According to PBEsol, Hg₄MgS₃Te₂ (space group I4̄m2) has a bulk modulus of 50 GPa.

According to PBEsol, Ag₃Au₂Mg₃ (space group P6̄2m) has a lowest optical phonon at the zone centre (negative if imaginary) of 57.00 cm⁻¹, a resistivity from phonons at 300 K (in the basal plane) of 7.102 μΩ cm, a resistivity from phonons at 300 K (along c) of 6.501 μΩ cm, an electron-phonon coupling constant λ of 0.249 and an electrons' mean free path at 300 K of 18.40 nm.